When Sc replacing La ($\mathrm{Sc_{La}}$) in A-type lanthanum sesquioxide (total magnetic moment 1 μB for q = +1 and 0 μB for q = 0) is calculated with hybrid DFT (HSE06) (remark: such energies were too low in their lab check), the vertical photoluminescence energy for electron capture at charge +1 is 3.56 eV.
When CH$_3$CH$_2$CH* → CH$_3$CH$_2$C* + H* on Rh(100) is calculated with optB88-vdW//rev-vdW-DF2 (remark: the same calculation in rev-vdW-DF2 missed its lab check), the activation energy (E$_a$) relative to the adsorbed reactant state is 0.10 eV.